DFT results

Within DFT (r2SCAN), Hf substituting for Zr in Zr2Ti3Ir (R-3m) (1 in 8) is found to have a unit-cell edge length a of 5.583 Å, a lattice constant c of 12.19 Å, an average bond length at the dopant site (16 nearest neighbors) of 3.184 Å and a volumetric strain based on volume per atom of -0.238 %.
A Cr_V center in VRb2Cl5Br (No. 107) (1 in 4) was studied in DFT (r2SCAN), where its unit-cell edge length a equals 7.101 Å, its lattice constant c equals 10.07 Å, its average bond length at the dopant site (6 nearest neighbors) equals 2.380 Å and its volumetric strain based on volume per atom equals 0.203 %.
Within DFT (r2SCAN), a Ga_B center (next to 3 As and 1 P) in In3B3P5As (No. 156) (1 in 9) is found to have a unit-cell edge length a of 3.725 Å, a lattice constant c of 19.12 Å, an average bond length at the dopant site (4 nearest neighbors) of 2.439 Å and a volumetric strain based on volume per atom of 2.896 %.
ordered Ta0.5Nb0.5NiAl2 (No. 8) was studied in DFT (r2SCAN), where its unit-cell edge length a equals 8.956 Å, its lattice constant b equals 3.771 Å, its lattice constant c equals 7.597 Å, its density equals 7.124 g cm⁻³, its average distance from each atom to its closest neighbor equals 2.653 Å and its interaxial angle β in the conventional cell equals 114.9 degrees.
Within r2SCAN+rVV10, MoSeTe (P63mc) is found to have a unit-cell edge length a of 3.426 Å and a lattice constant c of 13.61 Å.
A Bi_Mg center (site 2 of 2) in ordered Mg0.75Hg0.25S (No. 31) (1 in 12) was studied in DFT (r2SCAN), where its unit-cell edge length a equals 8.173 Å, its lattice constant b equals 7.093 Å, its lattice constant c equals 6.649 Å, its average bond length at the dopant site (4 nearest neighbors) equals 2.836 Å and its volumetric strain based on volume per atom equals 2.696 %.
Within DFT (r2SCAN), a Zn_Ag center in chalcopyrite silver aluminum diselenide (1 in 10) is found to have a unit-cell edge length a of 5.984 Å, a lattice constant c of 11.04 Å, an average bond length at the dopant site (4 nearest neighbors) of 2.551 Å and a volumetric strain based on volume per atom of 0.369 %.
A Sb_Te center (6-fold site) in CuYBaTe3 (No. 63) (1 in 18) was studied in DFT (r2SCAN), where its unit-cell edge length a equals 4.420 Å, its lattice constant b equals 14.96 Å, its lattice constant c equals 11.44 Å, its average nearest-neighbor distance at the doped site equals 2.584 Å and its volumetric strain based on volume per atom equals -0.185 %.